A copper-for-cobalt substitution in CoCa2C2N2 (C2/c, monoclinic) (1 in every 4 substituted) was studied in DFT-PBEsol (remark: doubtful: it relaxed to a cell whose proportions differ from the given one's by over 8%), where its ΔE_sub equals 1.78 eV. The (101) surface of Sr5O4 (I4/m) (8.8 Å film) was studied in HISS+SOC, where its calculated energy gap equals 0.00 eV. the Ac2MgO4(100) surface (I4/mmm, tetragonal) (film thickness 7.9 Å) was studied in DFT-HSE06, where its calculated energy gap equals 3.62 eV. Within DFT-r2SCAN, a zinc-for-copper substitution in infinite-layer CuSrO2 (P4/mmm, tetragonal) (1 in every 8 substituted) (remark: doubtful) is found to have a ΔE_sub of -1.15 eV. An aluminum-for-boron substitution in MnB2TiO6 (R-3, rhombohedral) (Al doping level: 25%) was studied in DFT-HSE06, where its a-axis length equals 4.785 Å, its lattice constant c equals 14.93 Å, its ⟨d⟩ from the doped site to its 3 NNs equals 1.799 Å and its relative change in volume per atom equals 3.239 %. Ga2SSe2 (Cm) was studied in PET-OMat-S+D3(BJ) (machine-learned potential) (remark: without LO-TO splitting), where its maximum zone-center phonon frequency (no LO-TO splitting) equals 320 cm^-1. Within HSE06+SOC, PdRb2Br4Cl2 (I4/mmm, tetragonal) is found to have a calculated largest spacing between adjacent energy levels near the Fermi level of 1.387 eV and a calculated HOMO-LUMO gap of 1.387 eV. Within DFT-HSE06, a neutral N vacancy in ZrNbNO3 (P21) (24-atom cell, from the pure elements) is found to have an energy of formation of 2.89 eV. Within DFT-r2SCAN, the Ag4BaSb2(100) surface (P4_2/mnm, tetragonal) (film thickness 12.7 Å) is found to have a vacuum work function of 4.21 eV. Within SevenNet-l3i5 (machine-learned potential), GaZnNO (Pmc2_1, orthorhombic) is found to have an incompressibility of 148 GPa. ordered Cs0.5Rb1.5PdSe2 (Cm, monoclinic) was studied in DFT-r2SCAN (remark: doubtful), where its orientationally averaged effective hole mass (harmonic average) equals 1.473 mₑ. GaPt12Mn3 (P4/mmm, tetragonal) was studied in DFT-PBEsol, where its a-axis length equals 3.878 Å and its lattice constant c equals 15.49 Å. CaH4O2BrCl (Cm, monoclinic) was studied in DFT-PBEsol, where its E_f equals -1.52 eV per atom. The (110) surface of ScV2 (I4/mmm) (4.5 Å film) was studied in DFT-PBEsol, where its calculated energy gap equals 0.00 eV. A lead-for-indium substitution in InLa7 (Fm-3m, cubic) (1 in every 4 substituted) was studied in DFT-HSE06, where its ΔE_sub equals -0.29 eV. The (001) surface of Gd2S3 (Pnma) (7.5 Å film) was studied in DFT-HSE06, where its net magnetization equals 2.80 μB per atom. An antimony-for-selenium substitution (next to 6 Pb) in Sn2Pb3S3Se2 (Cm, monoclinic) (1 in every 6 substituted) was studied in WC (remark: doubtful: it includes the strain energy of another functional's geometry), where its ΔE_sub equals 2.08 eV. A thin film exposing the (110) face of InZnSr4 (≈8 Å thick, In → Cd substitution at the outermost In sites) was studied in HSE12+SOC, where its near-Fermi-level density of states (DOS, window half-width ≈ 0.2 eV) equals 0.749 states/eV per atom. Within DFT-r2SCAN, the (110) surface of SrZnSn2 (P21/m) (9.8 Å film) (remark: doubtful: the cells may differ in a second way, such as a distortion that only some of them made, so their differences needn't come from the stated change) is found to have a vacuum work function of 3.63 eV. Pb substituting for Si (site 1 of 2) in Ti2SiMoC4 (P3m1) (1 in 6) was studied in vdW-DF2 (remark: doubtful: it includes the strain energy of another functional's geometry), where its ΔE_sub equals 2.07 eV. Within DFT-r2SCAN, Al2In4B2Sb5As3 (Imm2, orthorhombic) is found to have an E_f of 0.04 eV per atom. PtNiSi4 (P4/mmm, tetragonal) was studied in DFT-HSE06, where its calculated energy gap equals 0.00 eV. Within DFT-r2SCAN, Co2PdFeMn2 (P4mm, tetragonal) is found to have a near-Fermi-level density of states (DOS, window half-width ≈ 0.4 eV) of 0.418 states/eV per atom, a spin polarization ratio near the Fermi energy of 4.36 % and a largest local magnetic moment (spin contribution) of 3.757 Bohr magnetons. the NaGeP(11-20) surface (P6_3mc, hexagonal) (film thickness 9.0 Å) was studied in DFT-r2SCAN, where its EA equals 3.37 eV.